With PBEsol+DMFT, we obtain for Zr8Cr2FePt (C222) a calculated band gap of 0.00 eV.